{"compound": "single Pt adatom on clean InP(110)", "method": "r2SCAN+rVV10", "remark": "the adatom is metastable, as it's lower once it enters or rearranges the surface", "distance to the nearest P atom (at its lowest site) [Å]": 2.41, "height above the clean surface's outermost atom (at its lowest site) [Å]": 0.05, "Bader charge (at its lowest site) [e]": -0.50, "magnitude of its Hirshfeld spin moment (at its lowest site) [μB]": 0.00}